Computed values

According to optB88-vdW, SnGeCSi5 in #1 has an electronic density of states near the Fermi level (within about 0.4 eV) of 0.140 states/eV per atom.

At the r2SCAN meta-GGA level, the In_Sn defect in SnSiO4 in #113 (1/4 substitution) shows a substitution energy E_sub of 1.91 eV.

According to PBE+D3(BJ), an isolated sheet of Sn3GeSe8 in #164 (1L) has a calculated band gap E_g of 0.42 eV.

According to DFT (PBE), the Se_S defect (next to 3 Cd and 1 Zn) in CdZnS2 in #156 (1/18 substitution) has a calculated widest gap in the density of states around E_F of 1.550 eV and a calculated energy of the lowest unoccupied state relative to the highest occupied state of 1.550 eV.

According to PBE+D3(BJ), the Pb_In defect (site 3 of 3) in In3GaS4 in #156 (1/12 substitution) has a calculated widest gap in the density of states around E_F of 0.241 eV and a calculated energy of the lowest unoccupied state relative to the highest occupied state of 0.000 eV.

According to r2SCAN meta-GGA, Ga2AlSb3 in I-4m2 has an average volume per atom of 29.1 Å3/atom.

According to MACE-MPA-0 (machine-learned potential), the V_Fe^{0} defect (next to 4 Al and 4 Fe) in D03 triiron aluminide (Al-rich environment, 32 atoms per supercell) has a defect formation enthalpy ΔH_f of 0.89 eV.

According to DFT (PBEsol), GaAl4As5 in #44 has an a-axis length of 4.019 Å, a cell length b of 20.08 Å, a lattice constant c of 5.672 Å, a density of 4.007 g/cm^3, a ⟨d_NN⟩ of 2.458 Å and a shortest interatomic distance of 2.456 Å.

At the DFT (PBE) level, the Ge_Ga defect in Cu2InGaSe4 in #82 (1/4 substitution) shows a substitution energy E_sub of 1.32 eV.

At the rSCAN level, the C_N defect in Cu4SnN4 in #215 (25% C doping) shows an electronic density of states near the Fermi level (within about 0.4 eV) of 0.604 states/eV per atom.

According to SevenNet-l3i5 (machine-learned potential), the V_Si^{0} defect (site 5 of 5) in Ge3Si5 in #156 (Si-rich environment, 32 atoms per supercell) has a defect formation enthalpy ΔH_f of 1.85 eV.

According to HSE06@PBE, the (001) surface of ZnP2O6 in C2/c (9.5 Å film) has a calculated band gap E_g of 4.34 eV.